DFT results

crystal & case & method & remark & bond length H-P (at the defect, 64-site cell, one k-point) [Å] & bond length Mg-H (at the defect, 64-site cell, one k-point) [Å] & net spin moment [μB] \\
\hline
zinc-blende indium(III) phosphide & nearest-neighbor Mg_In–Hᵢ pair, trigonal C_3v center, charge q = 0 & r2SCAN & the cell may be too small & 1.410 & 2.050 & 0 \\